DFT results

| formula | symmetry | method | remark | energy of formation [eV/atom] |
|---|---|---|---|---|
| BaPt4B4 | No. 87 | hybrid DFT (HSE06) | doubtful: it includes the strain energy of another functional's geometry | -0.46 |
| NbSnTeS2Se | No. 8 | rVV10 | - | -0.55 |
| ZrW2MoN2 | No. 99 | DFT (r2SCAN) | - | -0.19 |
| MgCu2Zn3O6 | No. 157 | DFT (r2SCAN) | - | -1.43 |
| PbCGe2Si6 | No. 8 | PET-MAD-S 1.6 (machine-learned potential) | - | 0.28 |
| Cs2PdTe2 | No. 71 | PET-OMAD-S (machine-learned potential) | - | -0.81 |
| BaCaSn | No. 62 | hybrid DFT (HSE06) | - | -0.77 |
| SrCu | No. 166 | optB88-vdW | doubtful: it includes the strain energy of another functional's geometry | -0.17 |
| Cu2HfTe3 | No. 12 | DFT (r2SCAN) | doubtful: it includes the strain energy of another functional's geometry | -0.55 |
| Pd2B | No. 58 | DFT (r2SCAN) | - | -0.28 |
| Fe4Co2PtNi9 | Pmmm | PET-OMat-S (machine-learned potential) | - | -0.09 |
| Pb10TeSSe8 | No. 2 | DFT (PBEsol) | - | -0.52 |
| BaSi7P10 | No. 1 | SevenNet-0+D3(BJ) (machine-learned potential) | - | -0.35 |
| ZrTiMoPd | No. 216 | DFT (r2SCAN) | - | -0.35 |
| NbMoC2 | No. 189 | SevenNet-l3i5 (machine-learned potential) | - | -0.13 |
| Ba4As2S | No. 227 | DFT (r2SCAN) | - | -1.55 |
| NiPd3Au3In2 | No. 8 | DFT (PBEsol) | - | -0.28 |
| Cu4SnSiSe2Te4 | Cm | PBEsol+D3 | - | -0.09 |
| Co4Pt2Cu | R-3m | PET-OMat-S (machine-learned potential) | - | 0.06 |
| Ta2V6Pd | No. 71 | DFT (PBEsol) | - | -0.09 |
| TaNb3W5 | No. 44 | r2SCAN+D3(BJ)-ATM | - | -0.05 |
| MgTl2SiSe4 | No. 121 | PET-MAD-S 1.6 (machine-learned potential) | - | -0.80 |
| Pt2NiAg | No. 166 | DFT (r2SCAN) | - | -0.08 |
| Nb4Ir5Zn | P4/mmm | DFT (r2SCAN) | - | -0.53 |
| MgHf2Ir3 | No. 123 | r2SCAN+SOC | doubtful: it includes the strain energy of another functional's geometry | -0.87 |
| Au3Sn3Bi | No. 148 | TM | doubtful: it includes the strain energy of another functional's geometry | -0.01 |
| IrNi3Cu2 | P-3m1 | DFT (PBEsol) | - | 0.05 |
| Sc5SiSe4 | No. 87 | hybrid DFT (HSE06) | - | -1.64 |
| Ni2CoCu5Al8 | No. 38 | MACE-MPA-0 (machine-learned potential) | - | -0.37 |
| Sr4AsP3F4 | No. 8 | optB88-vdW | doubtful: it includes the strain energy of another functional's geometry | -2.60 |
| Zr3AlC | No. 63 | r2SCAN+SOC | doubtful: it includes the strain energy of another functional's geometry | -0.71 |
| Ag3InTiSe4 | No. 215 | rMS-RPBEl | - | -0.42 |